Computed values

CsSmO2 [P63/mmc]; DFT (r2SCAN); bulk modulus B: 81 GPa
double perovskite IrLuSr2O6; DFT (r2SCAN); bulk modulus B: 158 GPa
TaNdO4 [C2/c, #15]; DFT (r2SCAN); bulk modulus B: 150 GPa
Hg5Te4Se [I-4, #82]; r²SCAN+rVV10; bulk modulus B: 45 GPa
V2RaO6 [Pnma, #62]; DFT (r2SCAN); bulk modulus B: 50 GPa
Y2Sr2O5 [Cmcm, #63]; DFT (r2SCAN); bulk modulus B: 119 GPa
Cu2Pd5La4 [P2/m, #10]; DFT (r2SCAN); bulk modulus B: 83 GPa
Sr2Cd2Bi3 [C2/m]; r²SCAN+rVV10; bulk modulus B: 36 GPa
phi-Al10Mn3; DFT (r2SCAN); bulk modulus B: 103 GPa
Ca2Mg3Al [P63/mmc]; r²SCAN+rVV10; bulk modulus B: 38 GPa
Hg16Cd15ReO16Se16 [P1]; DFT (r2SCAN); bulk modulus B: 51 GPa
chalcopyrite MgGeP2; DFT (r2SCAN); bulk modulus B: 72 GPa
Zn2GeTe4 [I-4, #82]; r²SCAN+rVV10; bulk modulus B: 38 GPa
Ta5Se2 [I4/mmm, #139]; r²SCAN+D4; bulk modulus B: 81 GPa
Ag4Mg2Sr [I4/mmm, #139]; DFT (PBEsol); bulk modulus B: 61 GPa
TiRh3Fe4Zn4O16 [P-1, #2]; r²SCAN+U; bulk modulus B: 188 GPa